Task: estimate the r2SCAN+rVV10 result for Fe5Ir (space group C2/m).
Answer: N(E) within ~0.2 eV of E$_{F}$ 0.510 states/eV per atom, electron spin polarization in an energy window around E$_{F}$ -19.87 % and maximum atom-resolved spin moment 2.950 Bohr magnetons

Task: estimate the GGA-PBEsol result for NbNi4Al5 (space group P4/mmm).
Answer: N(E) within ~0.2 eV of E$_{F}$ 0.381 states/eV per atom, Voigt–Reuss–Hill shear modulus 79.58 GPa, Young's modulus E in the Hill approximation 206.4 GPa, C11 241.3 GPa, C12 127.2 GPa and C13 142.9 GPa

Task: estimate the GGA-PBEsol result for Y2AgGa (space group Amm2).
Answer: N(E) within ~0.2 eV of E$_{F}$ 0.867 states/eV per atom, average band velocity magnitude at E$_{F}$ 2.769 10⁵ m/s, Voigt–Reuss–Hill shear modulus 23.66 GPa, Young's modulus E in the Hill approximation 63.69 GPa, direction-averaged Drude plasma frequency 3.010 eV and orientation-averaged ρλ product 17.17 10⁻¹⁶ Ω m²

Q: What does GGA-PBEsol give for V$_{6}$CuAu (space group Pm$\bar{3}$, #200) (remark: doubtful)?
A: The N(E) within ~0.2 eV of E$_{F}$ is 1.656 states/eV per atom.

Q: What does GGA-PBEsol give for ordered Ge$_{0.5}$Si$_{2.5}$C (space group Pmm2, #25) (under uniaxial strain of +1.2% in the [100] direction)?
A: The N(E) within ~0.2 eV of E$_{F}$ is 0.122 states/eV per atom, the E(ε) − E(0) is 0.495 meV per atom and the axial stress under uniaxial loading (tensile positive) is 0.692 GPa.

Q: What does r2SCAN-L give for PtAgCu$_{6}$ (space group P4/mmm, #123)?
A: The N(E) within ~0.2 eV of E$_{F}$ is 0.262 states/eV per atom.

Q: What does r2SCAN+SOC give for HfAg$_{5}$ (space group P4/mmm, #123) (biaxially strained by +1% in the (001) plane)?
A: The N(E) within ~0.2 eV of E$_{F}$ is 0.548 states/eV per atom and the average in-plane stress (tensile positive) is 0.691 GPa.

Q: What does GGA-PBEsol give for In2GaPBi2 (space group P3m1)?
A: The N(E) within ~0.2 eV of E$_{F}$ is 0.146 states/eV per atom, the Voigt–Reuss–Hill shear modulus is 18.69 GPa, the Young's modulus E in the Hill approximation is 49.19 GPa, the C11 is 71.37 GPa, the C12 is 33.03 GPa and the C13 is 27.70 GPa.

Q: What does HISS+SOC give for VAgZn2 (space group P4/mmm)?
A: The N(E) within ~0.2 eV of E$_{F}$ is 0.244 states/eV per atom and the average band velocity magnitude at E$_{F}$ is 6.657 10⁵ m/s.

Task: estimate the DFT-LDA result for ordered SnSi$_{1.5}$Ge$_{0.5}$C$_{2}$ (space group R3m, #160) (at 1.5 GPa).
Answer: N(E) within ~0.2 eV of E$_{F}$ 0.117 states/eV per atom

Q: What does GGA-PBEsol give for Zr$_{2}$RuZn$_{2}$ (space group I4/mmm, #139)?
A: The N(E) within ~0.2 eV of E$_{F}$ is 0.750 states/eV per atom, the Voigt–Reuss–Hill shear modulus is 34.69 GPa, the Young's modulus E in the Hill approximation is 95.39 GPa, the C11 is 212.6 GPa, the C12 is 91.56 GPa and the C13 is 88.91 GPa.

Q: What does DFT-LDA give for MnAgZnIn (space group P4mm) (remark: doubtful)?
A: The N(E) within ~0.2 eV of E$_{F}$ is 0.500 states/eV per atom and the electron spin polarization in an energy window around E$_{F}$ is -41.52 %.

Q: What does GGA-PBEsol give for TiNbSi2 (space group C2/m)?
A: The N(E) within ~0.2 eV of E$_{F}$ is 0.563 states/eV per atom, the average band velocity magnitude at E$_{F}$ is 4.668 10⁵ m/s, the Voigt–Reuss–Hill shear modulus is 66.19 GPa, the Young's modulus E in the Hill approximation is 174.1 GPa, the direction-averaged Drude plasma frequency is 5.372 eV and the orientation-averaged ρλ product is 10.19 10⁻¹⁶ Ω m².

Q: What does rVV10 give for VSn$_{2}$S$_{5}$Se (space group P3m1, #156) (in the unit cell of ZrSn$_{2}$S$_{5}$Se)?
A: The N(E) within ~0.2 eV of E$_{F}$ is 0.427 states/eV per atom, the electron spin polarization in an energy window around E$_{F}$ is 87.36 % and the maximum atom-resolved spin moment is 1.310 Bohr magnetons.

Q: What does vdW-DF3-opt2 give for ScHfCu$_{2}$ (space group I4/mmm, #139)?
A: The N(E) within ~0.2 eV of E$_{F}$ is 1.158 states/eV per atom and the average band velocity magnitude at E$_{F}$ is 2.696 10⁵ m/s.

Q: What does r2SCAN+SOC give for WNb (space group P4$_{2}$/mmc, #131) (in the unit cell of WMo)?
A: The N(E) within ~0.2 eV of E$_{F}$ is 0.850 states/eV per atom.

Task: estimate the GGA-PBEsol result for CaMgPd2Zn (space group I-4m2).
Answer: N(E) within ~0.2 eV of E$_{F}$ 0.358 states/eV per atom, direction-averaged Drude plasma frequency 5.296 eV, Drude ħω_p (ab-plane component) 5.212 eV, c-axis Drude plasma frequency 5.461 eV, orientation-averaged ρλ product 14.49 10⁻¹⁶ Ω m² and basal-plane resistivity scaling figure of merit (ρ$_{0λ}$) 15.12 10⁻¹⁶ Ω m²

Task: estimate the WC result for TiAsH (space group F$\bar{4}$3m, #216).
Answer: N(E) within ~0.2 eV of E$_{F}$ 0.744 states/eV per atom and average band velocity magnitude at E$_{F}$ 2.269 10⁵ m/s

Q: What does rMS-RPBEl give for ordered Ba$_{0.5}$Sr$_{0.5}$PdGaSn$_{2}$ (space group Amm2, #38)?
A: The N(E) within ~0.2 eV of E$_{F}$ is 0.358 states/eV per atom.

Task: estimate the HSEsol+SOC result for Zr$_{4}$CdGa (space group I422, #97) (under uniaxial strain of -1% in the [110] direction).
Answer: N(E) within ~0.2 eV of E$_{F}$ 0.647 states/eV per atom, E(ε) − E(0) 0.929 meV per atom and axial stress under uniaxial loading (tensile positive) -1.314 GPa

Task: estimate the r²SCAN result for ordered W$_{1.5}$Mo$_{0.5}$Ru (space group Cmmm, #65).
Answer: N(E) within ~0.2 eV of E$_{F}$ 0.764 states/eV per atom

Task: estimate the r²SCAN result for Hf$_{6}$NiGe$_{2}$ (space group P$\bar{6}$2m, #189) (under uniaxial strain of +1% in the [0001] direction).
Answer: N(E) within ~0.2 eV of E$_{F}$ 0.850 states/eV per atom, E(ε) − E(0) 0.550 meV per atom and axial stress under uniaxial loading (tensile positive) 0.794 GPa

Q: What does r²SCAN give for HfWAu$_{8}$ (space group Cmmm, #65)?
A: The N(E) within ~0.2 eV of E$_{F}$ is 0.466 states/eV per atom.

Task: estimate the r2SCAN+SOC result for A15 V$_{3}$Pt (space group Pm$\bar{3}$n, #223) (under uniaxial strain of +1.5% in the [110] direction).
Answer: N(E) within ~0.2 eV of E$_{F}$ 1.312 states/eV per atom, E(ε) − E(0) 2.490 meV per atom and axial stress under uniaxial loading (tensile positive) 3.915 GPa

Task: estimate the GGA-PBEsol result for L12 PtPd$_{3}$.
Answer: N(E) within ~0.2 eV of E$_{F}$ 1.922 states/eV per atom and average band velocity magnitude at E$_{F}$ 2.820 10⁵ m/s

Q: What does HSE give for ordered Mg$_{0.75}$Cd$_{0.25}$ (space group Fm$\bar{3}$m, #225)?
A: The N(E) within ~0.2 eV of E$_{F}$ is 0.376 states/eV per atom and the average band velocity magnitude at E$_{F}$ is 12.16 10⁵ m/s.

Q: What does HSE give for Ni$_{2}$CuAl (space group I4/mmm, #139) ((001)-plane biaxial strain: +1%, cell clamped out of plane)?
A: The N(E) within ~0.2 eV of E$_{F}$ is 0.215 states/eV per atom, the average band velocity magnitude at E$_{F}$ is 10.17 10⁵ m/s, the E(ε) − E(0) is 2.618 meV per atom and the average in-plane stress (tensile positive) is 3.510 GPa.

Task: estimate the WC result for Ru$_{4}$PtAl$_{5}$ (space group P4/mmm, #123).
Answer: N(E) within ~0.2 eV of E$_{F}$ 0.621 states/eV per atom

Q: What does GGA-PBEsol give for Rh$_{3}$Ir (space group Pm$\bar{3}$m, #221) (under uniaxial strain of -3% in the [001] direction)?
A: The N(E) within ~0.2 eV of E$_{F}$ is 1.222 states/eV per atom, the average band velocity magnitude at E$_{F}$ is 5.193 10⁵ m/s, the E(ε) − E(0) is 15.08 meV per atom and the axial stress under uniaxial loading (tensile positive) is -11.65 GPa.

Q: What does GGA-PBEsol give for ordered Ca$_{0.2}$Sr$_{0.8}$ (space group R$\bar{3}$m, #166)?
A: The N(E) within ~0.2 eV of E$_{F}$ is 1.244 states/eV per atom, the Voigt–Reuss–Hill shear modulus is 6.97 GPa, the Young's modulus E in the Hill approximation is 17.83 GPa, the C11 is 29.25 GPa, the C12 is 7.83 GPa and the C13 is 2.92 GPa.

Task: estimate the r²SCAN result for Nb$_{3}$V$_{3}$AlSn (space group R3, #146).
Answer: N(E) within ~0.2 eV of E$_{F}$ 1.356 states/eV per atom

Task: estimate the DFT-LDA result for YScAl$_{4}$ (space group F$\bar{4}$3m, #216).
Answer: N(E) within ~0.2 eV of E$_{F}$ 0.633 states/eV per atom